1. B2 Mg3 O8 Pt1 [No. 12]: r2SCAN volume 9.8 A^3/atom
2. Ca1 O8 Zn7 [No. 156], n-type carriers: r2SCAN+SOC Seebeck coefficient at 300 K and a carrier concentration of 1e+18 cm⁻³ -307 uV/K, Seebeck coefficient at 300 K and a carrier concentration of 1e+19 cm⁻³ -131 uV/K, Seebeck coefficient at 300 K and a carrier concentration of 1e+20 cm⁻³ -36 uV/K
3. Ta1 W3 [No. 123]: r2SCAN ρ(300 K) 4.2 μΩ cm
4. Ag2 Hg1 Se2 Si1 Te2 [No. 5]: r2SCAN+rVV10 specific heat at constant volume at 298 K 0.221 J/g·K